α-quartz SiO2 (space group #154), vacancy-H pair (V(Si)–H(i)), charge -1, C1 symmetry, local vibrational mode: the 3rd highest of 3, mainly a stretch of O-O, in a phonon gap
functional: PBEsol at r²SCAN's lattice
remark: its lab check passed, but had no case like this; may depend on the cell's size and k-points
ω_harm: 964 cm-1

OH-covered monoclinic HfO2(-111) (2.3 terminal OH nm⁻², 2.3 bridging OH nm⁻²), band of the bend of OH bonded to two Hf (the higher in wavenumber of 2 such; one mode per cell) at the reacting site after the step O-H* + SiMe3Cl → O-SiMe3* + HCl, A_cell = 1.3 nm²
functional: DFT (PBEsol)
remark: such values missed their lab check in r2SCAN+rVV10; the product may have lower forms
harmonic vibrational wavenumber ν̃: 1008 cm-1